trigonal Ti4ZrTe10 (No. 164) by r2SCAN+rVV10 => density of states within about 0.4 eV of the Fermi energy 0.454 states/eV per atom
orthorhombic TiAg6Al5 (No. 65), +1% biaxial strain parallel to (001) by r²SCAN => density of states within about 0.4 eV of the Fermi energy 0.409 states/eV per atom, ΔE vs. the undeformed cell 0.960 meV per atom, half-trace of the in-plane stress tensor (compression negative) 0.829 GPa
tetragonal MnAg3 (No. 123) by AM05 => density of states within about 0.4 eV of the Fermi energy 0.580 states/eV per atom, largest atomic spin magnetic moment 4.186 μ_B
orthorhombic CsUZrTe5 (No. 51), applied [001]–[010] shear of +1.5% by TM => density of states within about 0.4 eV of the Fermi energy 0.578 states/eV per atom, spin polarization near the Fermi level 51.38 %, largest atomic spin magnetic moment 2.013 μ_B
cubic LiScPdGe (No. 215) by r²SCAN => density of states within about 0.4 eV of the Fermi energy 0.418 states/eV per atom, ΔE vs. F-43m order 270.4 meV per atom
trigonal Ag8CuSn3 (No. 156), at p = 0.5 GPa by optB86b-vdW (remark: doubtful) => density of states within about 0.4 eV of the Fermi energy 0.362 states/eV per atom
rhombohedral ZrTi3Te8 (No. 166) by r2SCAN+D3(BJ) (remark: doubtful) => density of states within about 0.4 eV of the Fermi energy 0.388 states/eV per atom
rhombohedral BaCa3Rh6Cu2 (No. 160) by HSE12s => density of states within about 0.4 eV of the Fermi energy 0.595 states/eV per atom
hexagonal TiCuAu (No. 191) by TM => density of states within about 0.4 eV of the Fermi energy 0.736 states/eV per atom
hexagonal Ba5Mg6 (No. 187) by SCAN+rVV10 => density of states within about 0.4 eV of the Fermi energy 0.988 states/eV per atom
Ge3Si2C (P3m1), at 4 GPa by HSE => density of states within about 0.4 eV of the Fermi energy 0.062 states/eV per atom
tetragonal Ti2FePt9 (No. 123) by optPBE-vdW (remark: not the ground state) => density of states within about 0.4 eV of the Fermi energy 0.747 states/eV per atom, spin polarization near the Fermi level -31.18 %, largest atomic spin magnetic moment 3.288 μ_B